Computed values

Compound	Symmetry	Case	Functional	Result
HfTi₁₂	No. 176	slab: large	r²SCAN	r²SCAN adsorption energy of Cl -3.05 eV; adsorption energy of OH calculated with the r²SCAN functional -2.99 eV; r2SCAN adsorption energy of Cl relative to that of OH -0.06 eV
In₄Mg₃ (010) surface	No. 65	-	r²SCAN	r²SCAN adsorption energy of Cl -1.87 eV